Calculated properties

With r²SCAN ΔSCF on r²SCAN+rVV10 geometries, we obtain for a surface Ni atom (bonded to 4 Si, and to Cl of the adsorbate; 0.1 Å above the adsorbate-free surface's top heavy atom) beside reacted BCl3 (split into BCl2 (on Ni and Si) and Cl (on Si)) on pristine (010) facet of Pnma NiSi (smallest lattice constant b) (surface concentration Γ = 0.89 nm⁻²) (remark: its lab check passed, but had no case like this; the thin slab distorts; the surface is metastable, as it has a lower form; other products may be lower) a Ni 2p3/2 binding energy shift relative to the substrate peak of -0.98 eV, an initial-state contribution to the substrate-referenced nickel 2p3/2 binding-energy shift of -0.88 eV and a final-state contribution to the Ni 2p3/2 core-level shift relative to the substrate peak of -0.10 eV.